[a mean-field microkinetic model on r2SCAN+rVV10//rev-vdW-DF2 (worse than guessing on published processes)] thermal ALD of RhSi on silicon-terminated RhSi(011) (MnP structure type, b < a < c) with Rh(CH2CHCH2)(CO)2 as the precursor followed by the co-reactants SiHCl3 and then H2, doses: 10 Pa for 2 s then 100 Pa for 10 s then 100 Pa for 10 s, with 5 s purges (remark: this model missed its lab check; growth from the precursor alone may be false; the model has no sink for the precursor's carbon, so any that stays limits growth; no growth of RhSi, with solid C favoured; that may be false, as this functional puts deposition too far uphill): net Rh GPC at 100 °C = 0.00 atoms/nm², net Si GPC at 100 °C = 0.00 atoms/nm²
[a mean-field microkinetic model on optB88-vdW//rev-vdW-DF2 (worse than guessing on published processes)] deposition of rhodium on Rh(111) by thermal ALD cycles of RhF6/AlH3(N(CH3)3), doses: 10 Pa for 2 s then 100 Pa for 10 s, with 5 s purges (remark: this model missed its lab check; no growth of Rh, with solid C favoured; that may be false, as this functional puts deposition too far uphill; the co-reactant alone keeps depositing its own metal; the outcome rests on a by-product's vapour pressure, which is very unsure; a gap in growth may be false, as a full layer can jam in the model): net Rh GPC at 400 °C = 0.00 atoms/nm²